Calculations on a neutral N-on-Cu antisite in Ca2CuN2 (I4/mmm) (25-atom cell) with HISS (remark: doubtful: the average over energy may be far from the value at the Fermi level itself, and can even change the other way) yield a N(E) within ~0.4 eV of EF of 0.293 states/eV per atom.
With r2SCAN, we obtain for Pd₃Au₁₂In (P4/mmm) a N(E) within ~0.4 eV of EF of 0.286 states/eV per atom.
With PBEsol, we obtain for an In substitutional on Ga (InGa) in SrGaSi (P-6m2) (1/8 substitution) a N(E) within ~0.4 eV of EF of 0.370 states/eV per atom.
With BLYP, we obtain for Ag₃Au₂In (P1) a N(E) within ~0.4 eV of EF of 0.292 states/eV per atom.
Calculations on WAl5 (P6322) with PBEsol yield a N(E) within ~0.4 eV of EF of 0.193 states/eV per atom.
With r2SCAN, we obtain for a vanadium substitutional on Ti (next to 2 Al, 12 Co and 2 Ti) in Ti₂TaCo₈Al (Pmm2) (1/4 substitution) (remark: doubtful) a N(E) within ~0.4 eV of EF of 0.987 states/eV per atom, a DOS spin polarization near EF of -21.10 %, a total spin magnetic moment of the cell of 22.15 μB and a largest on-site spin moment of 1.612 μB.
With GAM, we obtain for NbPtS₂Se₂ (Cm) a N(E) within ~0.4 eV of EF of 0.508 states/eV per atom.
Calculations on a neutral Ge monovacancy (VGe) (site 2 of 7) in Sn₃Ge₇Si₂ (P3m1) (periodic cell with 36 atoms) with vdW-DF-cx yield a N(E) within ~0.4 eV of EF of 0.223 states/eV per atom.
With LDA, we obtain for a neutral Au-on-Pd antisite defect (AuPd) in Pd₂Au (I4/mmm) (periodic cell with 27 atoms) a N(E) within ~0.4 eV of EF of 1.198 states/eV per atom.
With r2SCAN, we obtain for ordered TiCo₂Ga₀.₅Al₀.₅ (P4/mmm) a N(E) within ~0.4 eV of EF of 0.381 states/eV per atom, a DOS spin polarization near EF of 71.22 % and a largest on-site spin moment of 0.811 μB.
Calculations on antiperovskite tetramanganese nitride (Pm-3m) with optPBE-vdW yield a N(E) within ~0.4 eV of EF of 1.312 states/eV per atom, a DOS spin polarization near EF of 16.16 % and a largest on-site spin moment of 3.596 μB. Experiment gives Mn4N (Pm-3m) an ordered moment of 3.7 μB (for Mn, 300 K, corner Mn site, neutron diffraction).
With HISS, we obtain for a neutral W vacancy in WMoSn (I4/mmm) (30-atom cell) a N(E) within ~0.4 eV of EF of 0.305 states/eV per atom.